Pd₃Ni in I4/mmm, #139, (100) slab, t_film = 7.6 Å | MS1 | density of electronic states g(E) within roughly 0.2 eV on either side of the Fermi level: 0.912 states/eV per atom | spin polarization near EF: -45.87 % | maximum site-projected spin moment: 1.356 Bohr magnetons
ZrTiAg in P4/nmm, #129, (100) slab, t_film = 10.4 Å | DFT (PBEsol) | density of electronic states g(E) within roughly 0.2 eV on either side of the Fermi level: 1.234 states/eV per atom
VTaC2 in C2/m, (100) surface, 19.4 Å film | r2SCAN+SOC | density of electronic states g(E) within roughly 0.2 eV on either side of the Fermi level: 0.405 states/eV per atom
L12 ScRh₃, (311) slab, t_film = 3.5 Å | r2SCAN+rVV10 | density of electronic states g(E) within roughly 0.2 eV on either side of the Fermi level: 1.586 states/eV per atom
IrRhAl4, (010) film, about 7 Å thick (on the ordered crystal's own axes), with Ni for the outermost Al | HISS | density of electronic states g(E) within roughly 0.2 eV on either side of the Fermi level: 0.299 states/eV per atom | spin polarization near EF: -2.71 % | maximum site-projected spin moment: 0.976 Bohr magnetons
fcc RuH, (110) slab, t_film = 8.4 Å | r2SCAN+SOC | density of electronic states g(E) within roughly 0.2 eV on either side of the Fermi level: 0.597 states/eV per atom
LaAuGe in P-6m2, #187 | N12 | density of electronic states g(E) within roughly 0.2 eV on either side of the Fermi level: 0.755 states/eV per atom | average Fermi velocity: 2.898 10⁵ m/s
Nb₂CN in Cmc2₁, #36 | hybrid DFT (HSE06) | density of electronic states g(E) within roughly 0.2 eV on either side of the Fermi level: 0.407 states/eV per atom
Sc₂NiIn₂Sn₄ in Cmmm, #65 | DFT (r2SCAN) | density of electronic states g(E) within roughly 0.2 eV on either side of the Fermi level: 0.504 states/eV per atom
Fe₂PdNi₆, film, in (001) orientation,, thickness: approx. 7 Å, indexing: ordered cell, substitution: Co for outermost Ni | hybrid DFT (HSE06) (remark: doubtful: the cells may be in different spin or electronic states, so their differences needn't come from the stated change) | density of electronic states g(E) within roughly 0.2 eV on either side of the Fermi level: 0.258 states/eV per atom | spin polarization near EF: -17.44 % | maximum site-projected spin moment: 3.376 Bohr magnetons
TiBi2 in Fddd, (100) surface, 8.6 Å film | rev-vdW-DF2 | density of electronic states g(E) within roughly 0.2 eV on either side of the Fermi level: 0.838 states/eV per atom
Ti₂Ag in I4/mmm, #139, (101) slab, t_film = 14.1 Å | r2SCAN+SOC | density of electronic states g(E) within roughly 0.2 eV on either side of the Fermi level: 0.853 states/eV per atom
RhPt in P4/nmm, #129, (100) slab, t_film = 10.9 Å | r2SCAN+SOC | density of electronic states g(E) within roughly 0.2 eV on either side of the Fermi level: 1.616 states/eV per atom
BaZn₂AlGe in I4mm, #107 | DFT (PBEsol) | density of electronic states g(E) within roughly 0.2 eV on either side of the Fermi level: 0.323 states/eV per atom | Voigt–Reuss–Hill shear modulus: 37.01 GPa | VRH Young's modulus: 91.63 GPa | elastic tensor component C11: 98.68 GPa | elastic tensor component C12: 27.38 GPa | elastic tensor component C13: 45.02 GPa
ScRhCu₂ in I4/mmm, #139, (100) slab, t_film = 5.5 Å | hybrid DFT (HSE06) | density of electronic states g(E) within roughly 0.2 eV on either side of the Fermi level: 0.376 states/eV per atom
CoNi₃ in R-3m, #166 | hybrid DFT (HSE06) | density of electronic states g(E) within roughly 0.2 eV on either side of the Fermi level: 0.490 states/eV per atom | spin polarization near EF: -58.85 % | maximum site-projected spin moment: 2.132 Bohr magnetons [observed: CoNi3 (Fm-3m): ordered moment = 1.9 μB (for Co, neutron diffraction)]
V₃CoNi₂ in P4/mmm, #123, (101) slab, t_film = 9.8 Å | HISS | density of electronic states g(E) within roughly 0.2 eV on either side of the Fermi level: 0.543 states/eV per atom
CuPSe in Pnma, (001) surface, 10.7 Å film | hybrid DFT (HSE06) | density of electronic states g(E) within roughly 0.2 eV on either side of the Fermi level: 0.359 states/eV per atom
BaGa2Ge2 in Cmcm | r2SCAN+D3(BJ)+SOC | density of electronic states g(E) within roughly 0.2 eV on either side of the Fermi level: 0.119 states/eV per atom
RhNi₄Al₅ in P4/mmm, #123, (110) slab, t_film = 4.1 Å | DFT (PBEsol) | density of electronic states g(E) within roughly 0.2 eV on either side of the Fermi level: 0.694 states/eV per atom
SrCo4Ge6, (001) film, about 8 Å thick (on the ordered crystal's own axes), with Pb for the outermost Ge | MGGAC | density of electronic states g(E) within roughly 0.2 eV on either side of the Fermi level: 0.458 states/eV per atom
LaNiCu2 in R3m, (11-20) surface, 8.2 Å film | DFT (r2SCAN) | density of electronic states g(E) within roughly 0.2 eV on either side of the Fermi level: 0.611 states/eV per atom
NbTi₂SnS₈ in C2, #5, atomically thin sheet, 1-layer | DFT (r2SCAN) | density of electronic states g(E) within roughly 0.2 eV on either side of the Fermi level: 0.358 states/eV per atom
IrNi3B2 in C2/m, (100) surface, 11.3 Å film | hybrid DFT (HSE06) | density of electronic states g(E) within roughly 0.2 eV on either side of the Fermi level: 0.318 states/eV per atom